DFT results

transition-state theory on HSE06-D3(BJ)//r2SCAN+rVV10 predicts that the reaction O-H* + Si(nPr)(OMe)3 → O-Si(OMe)3* + C3H8 (first ligand exchange) on alpha-cristobalite SiO₂ (101) surface, single silanol coverage 4.9 /nm² (slab model with a 1.63 nm² lateral cell) (remark: r2SCAN+rVV10 missed its lab check on barriers; a higher saddle may lie on the way) has a log10 k_ads→TS (k in s⁻¹) at 100 °C of -15.2, a log10 k_ads→TS (k in s⁻¹) at 200 °C of -9.4, a log10 k_ads→TS (k in s⁻¹) at 300 °C of -5.7 and a log10 k_ads→TS (k in s⁻¹) at 400 °C of -3.0.

transition-state theory on rev-vdW-DF2//r2SCAN+rVV10 predicts that the etch step (*O)(*Si)(*SiH)SiF + HF(g) + H2O(g) → (*Si)(*SiH)SiF2···*OH + H2O(g) (HF adding across the Si-O back bond, with H2O as the proton's relay; O inserted in one of its back bonds) on H/Si(100)-(2×1) with H-Si-Si-H dimers (simulation box with 1.18 nm² in-plane area) (remark: r2SCAN+rVV10 missed its lab check on barriers; the products lie above the transition state) has a log10 of the elementary-step rate constant in s⁻¹ from the adsorbed state at T = 25 °C of 1.5, a log10 of the elementary-step rate constant in s⁻¹ from the adsorbed state at T = 250 °C of 5.6 and a log10 of the elementary-step rate constant in s⁻¹ from the adsorbed state at T = 600 °C of 7.7.

transition-state theory on rev-vdW-DF2//r2SCAN+rVV10 predicts that the reaction SiH3* + H* → SiH2* + H2(g) (elimination from an adsorbed fragment; the group's H leaves with the other site's H) at two bonded surface atoms (Ge-SiH3 and Ge-H) on otherwise H-saturated Si(110) (slab model with a 1.25 nm² lateral cell) (remark: not checked against measurements; may be too high, as the path was followed without spin) has a lg(k/s⁻¹) at 400 °C of -1.7, a lg(k/s⁻¹) at 600 °C of 1.7, a lg(k/s⁻¹) at 800 °C of 3.8 and a lg(k/s⁻¹) at 1000 °C of 5.2.

transition-state theory on RPBE//r2SCAN+rVV10 gives the reaction In (adatom) + Al (top layer) → In (top layer) + Al (adatom) (an adatom's exchange into the top layer) on clean AlAs(110) surface (slab model with a 1.36 nm² lateral cell) (remark: not checked against measurements) a lg(k/s⁻¹) at 400 °C of 1.1, a lg(k/s⁻¹) at 550 °C of 3.2 and a lg(k/s⁻¹) at 700 °C of 4.7.

transition-state theory on rev-vdW-DF2//r2SCAN+rVV10 predicts that the reaction AsH3(g) → AsH2* + H* (dissociative adsorption; AsH2 goes to the Si atom and H to the Sb atom) at the two atoms of one dimer (bare Si and bare Sb) on 2×1 reconstruction of the clean Si(001) surface (slab model with a 2.36 nm² lateral cell) (remark: r2SCAN+rVV10 missed its lab check on barriers; a barrierless path may exist; a lower path may exist; the adsorbed state is at another site) has a log10 k_ads→TS (k in s⁻¹) at 400 °C of 5.8, a log10 k_ads→TS (k in s⁻¹) at 600 °C of 7.5, a log10 k_ads→TS (k in s⁻¹) at 800 °C of 8.6 and a log10 k_ads→TS (k in s⁻¹) at 1000 °C of 9.4.

transition-state theory on rev-vdW-DF2//r2SCAN+rVV10 gives the reaction NH3(g) + H* → NH2* + H2(g) (exchange with a surface group; the molecule's H atom bonds to the surface group's H atom, and the rest of the molecule stays on the surface) at a surface Al atom on H-covered AlN(0001) surface (H coverage of 3/4 monolayer, surface supercell of 1.00 nm²) (remark: not checked against measurements) a log10 k_ads→TS (k in s⁻¹) at 1100 °C of 8.5, a log10 k_ads→TS (k in s⁻¹) at 1350 °C of 9.3 and a log10 k_ads→TS (k in s⁻¹) at 1600 °C of 9.8.

transition-state theory on RPBE//r2SCAN+rVV10 predicts that the etch step (*Ge)2(*GeH)GeF + HF(g) + H2O(g) → (*Ge)2GeF2 + *GeH2 + H2O(g) (HF breaking the Ge-Ge dimer bond, with H2O as the proton's relay) on Ge(100)-(2×1), with one H on each dimer atom (1.28 nm² cell) (remark: r2SCAN+rVV10 missed its lab check on barriers) has a log10 of the elementary-step rate constant in s⁻¹ from the adsorbed state at T = 25 °C of -13.1, a log10 of the elementary-step rate constant in s⁻¹ from the adsorbed state at T = 250 °C of -2.6 and a log10 of the elementary-step rate constant in s⁻¹ from the adsorbed state at T = 600 °C of 3.0.

transition-state theory on rev-vdW-DF2//r2SCAN+rVV10 predicts that the reaction O-H* + O-GaEt2* → (O)2GaEt* + C2H6 (later ligand exchange; following O-H* + GaEt3 → O-GaEt2* + C2H6; the grafted Ga is bonded to one O and one OH of the surface) on hydroxyl-terminated β-Ga₂O₃(010), 5.8 terminal OH and 5.8 bridging OH per nm² (slab model with a 1.37 nm² lateral cell) (remark: r2SCAN+rVV10 missed its lab check on barriers) has a lg(k/s⁻¹) at 100 °C of 5.7, a lg(k/s⁻¹) at 200 °C of 7.3, a lg(k/s⁻¹) at 300 °C of 8.4 and a lg(k/s⁻¹) at 400 °C of 9.1.